Computed values

Formula  System  Method  Remark  Result
protonolysis reaction Ti(OH)₂I₂(g) + H₂O(g) → Ti(OH)₃I(g) + HI(g)  -  r2SCAN-D4//ωB97X-D3(BJ)  the same calculation in ωB97M-V missed its lab check on activation energies; the saddle lies below the separated products  activation enthalpy at 298 K (from separated reactants, singlet path) 2.7 kJ/mol
the gas-phase protolysis WClF5 + HCl → WCl2F4 + HF  -  PW6B95-D3(BJ)//ωB97X-D3(BJ)  the same calculation in ωB97M-V missed its lab check on activation energies  activation enthalpy at 298 K (from separated reactants, singlet path) 100.4 kJ/mol
bimolecular gas-phase exchange InHCl₂ + SiH₄ → InH₂Cl + SiH₃Cl  -  ωB97M-V//ωB97X-D3(BJ)  not checked against measurements  activation enthalpy at 298 K (from separated reactants, singlet path) 77.2 kJ/mol
bimolecular gas-phase exchange SiH₃F + BH₃ → SiH₄ + BH₂F  -  PBE0-D3(BJ)//ωB97X-D3(BJ)  not checked against measurements  activation enthalpy at 298 K (from separated reactants, singlet path) 31.7 kJ/mol
gas-phase abstraction Co(Me-amd)2 + H → Co(CH3NC(CH2)NCH3)(Me-amd) + H2  Me-amd: N,N'-dimethylacetamidinate  PBE0-D3(BJ)//ωB97X-D3(BJ)  the same calculation in ωB97M-V missed its lab check on activation energies  activation enthalpy at 298 K (from separated reactants, quintet path) 20.2 kJ/mol
protonolysis reaction Hf(OH)I₃(g) + H₂O(g) → Hf(OH)₂I₂(g) + HI(g)  -  CCSD(T)//ωB97X-D3(BJ)  the same calculation in ωB97M-V missed its lab check on activation energies; its basis overbinds saddles with such heavy atoms, so the barrier is probably too low  activation enthalpy at 298 K (from separated reactants, singlet path) 21.7 kJ/mol
addition MoO₂(acac)2(g) + SiH₄(g) → Mo(SiH₃O)(acac)2(OH)(g)  acac: acetylacetonate  ωB97M-V//ωB97X-D3(BJ) (ωB97X-V for some structures)  not checked against measurements  activation enthalpy at 298 K (from separated reactants, singlet path) 138.0 kJ/mol
addition OsO₄(g) + N₂H₄(g) → OsO₃(NH₂NH)(OH)(g)  -  r2SCAN-D4//ωB97X-D3(BJ)  not checked against measurements; part of the path wasn't followed, so the barrier may be higher  activation enthalpy at 298 K (from separated reactants, singlet path) 71.2 kJ/mol